Simulation summary

1. La5Sb3As (P6_3/mcm): DFT-r2SCAN density 6.66 g/cm³, cohesive energy 4.77 eV atom⁻¹, Fermi-level density of states 0.595 per eV per atom
2. IrSeI (C2/m): r2SCAN+rVV10 density 8.58 g/cm³, cohesive energy 4.15 eV atom⁻¹
3. Fe3MnSi2 (P-3m1): DFT-r2SCAN density 6.55 g/cm³, signed distance to the hull of all other phases (positive above) 78 meV/atom, cohesive energy 4.64 eV atom⁻¹, Fermi-level density of states 0.50 per eV per atom
4. C6P2O5 (P321): r2SCAN+rVV10 density 2.17 g/cm³, signed distance to the hull of all other phases (positive above) 101 meV/atom, cohesive energy 6.26 eV atom⁻¹, Fermi-level density of states 0.00 per eV per atom
5. (C2H8N)2(Br2)Br2 (C2/m): r2SCAN+D4 density 2.09 g/cm³, signed distance to the hull of all other phases (positive above) 85 meV/atom
6. CsKBe2O3 (C2/m): r2SCAN+rVV10 density 3.45 g/cm³, signed distance to the hull of all other phases (positive above) 38 meV/atom, cohesive energy 4.88 eV atom⁻¹
7. Mn5Na2O10 (C2/m): r2SCAN+U density 4.20 g/cm³, signed distance to the hull of all other phases (positive above) 15 meV/atom
8. K3NaO2 (Ibam): DFT-PBE density 2.36 g/cm³, cohesive energy 2.68 eV atom⁻¹